Simulation summary

DFT (LDA) gives Al3TiO6 (space group R3, rhombohedral) ((0001) in-plane biaxial strain of +1.5%) a DOS near E_F (about ±0.2 eV) of 0.555 states/eV per atom, a spin polarisation in the vicinity of the Fermi level of 100 % and a largest atomic spin magnetic moment of 1.005 μB.
r2SCAN+rVV10 predicts that B6N5P (space group Cm) has a DOS near E_F (about ±0.4 eV) of 0.093 states/eV per atom.
MACE-MPA-0 (machine-learned potential) predicts that Ba2CrSi2O8 (space group P4bm) has a c44 of 20.54 GPa, a Voigt-Reuss-Hill Poisson ratio ν_VRH of 0.317, a speed of sound (longitudinal, polycrystalline) of 5.405 km s⁻¹, a transverse sound velocity v_t of the polycrystalline aggregate of 2.795 km s⁻¹ and a Θ_D (elastic) of 377.4 K.
DFT-PBEsol gives SnZnTe2 (space group R-3m) (at 1 GPa) a cell length a of 4.167 Å, a lattice parameter c of 20.62 Å, a crystallographic density D_x of 7.059 g/cc, a mean nearest-neighbour (NN) spacing of 2.905 Å, a minimum first-shell coordination distance d_min of Te of 2.849 Å and a d_max from Te to its first coordination shell of 3.072 Å.